Relaxed structures from a DFT study of a vacancy of Sb beside a vacancy of Sb in free-standing monolayer antimonene (buckled honeycomb)

They can include metastable forms and reference structures, such as a clean host or a free molecule. Learned potentials proposed many of the starting structures, and made any amorphous part.

A slab (Sb70, charge +1, net moment 1 μB), relaxed in HSE06:
70
Lattice="24.4802 0 0 -12.2401 21.2005 0 0 0 18" pbc="T T F"
Sb 4.01 0.543 8.127
Sb 2.483 3.196 8.118
Sb 18.454 3.422 8.12
Sb -3.95 6.854 8.133
Sb 16.383 7.051 8.141
Sb -6.118 10.602 8.147
Sb 3.967 14.017 8.1
Sb -0.125 14.059 8.141
Sb 5.924 17.547 8.051
Sb 1.884 17.619 8.092
Sb 4.054 21.155 8.145
Sb 12.22 0.02 8.175
Sb 8.169 0.077 8.185
Sb 22.732 3.014 8.153
Sb 14.372 3.539 8.209
Sb 6.396 3.689 8.239
Sb 0.154 6.699 8.224
Sb 4.158 7.03 8.182
Sb -2.031 10.463 8.177
Sb 1.983 10.456 8.168
Sb 6.135 10.569 8.192
Sb 10.254 10.675 8.239
Sb 14.297 10.664 8.163
Sb 8.114 14.128 8.174
Sb -4.194 14.207 8.191
Sb -8.278 14.349 8.165
Sb 12.194 14.264 8.161
Sb -2.195 17.682 8.174
Sb 10.042 17.694 8.192
Sb -6.359 17.977 8.247
Sb 13.982 18.168 8.179
Sb 8.11 21.038 8.173
Sb 10.329 3.615 8.28
Sb 8.299 7.134 8.289
Sb 12.324 7.115 8.266
Sb 20.647 4.403 9.686
Sb 18.484 8.171 9.721
Sb 16.326 11.911 9.742
Sb 5.985 15.241 9.72
Sb 1.954 15.26 9.708
Sb 14.142 15.675 9.722
Sb 3.953 18.764 9.706
Sb 22.52 0.636 9.832
Sb 18.359 1.106 9.78
Sb 10.232 1.217 9.829
Sb 14.306 1.158 9.793
Sb 6.174 1.33 9.799
Sb 0.301 4.208 9.771
Sb 4.239 4.676 9.798
Sb 16.486 4.698 9.769
Sb -1.922 8.028 9.76
Sb 2.082 8.109 9.811
Sb 6.17 8.243 9.838
Sb 14.422 8.317 9.806
Sb -0.022 11.71 9.782
Sb 4.025 11.697 9.76
Sb -4.077 11.772 9.759
Sb 8.156 11.803 9.822
Sb 12.316 11.918 9.806
Sb -2.103 15.32 9.79
Sb 10.138 15.345 9.813
Sb -6.241 15.516 9.785
Sb 7.893 18.691 9.754
Sb -0.091 18.835 9.753
Sb -4.169 18.947 9.824
Sb 11.813 19.186 9.845
Sb -8.441 19.355 9.792
Sb 8.364 4.823 9.949
Sb 12.409 4.757 9.883
Sb 10.328 8.355 9.898
